Simulation summary

DFT-LDA run on orthorhombic Sr2Mg2PdPtSi4 [C222], +2.25% biaxial strain in the (100) plane, other dimensions held finished: density of states within about 0.2 eV of the Fermi level = 0.325 states/eV per atom, energy relative to the unstrained cell = 12.88 meV/atom, mean in-plane stress, positive in tension = 4.610 GPa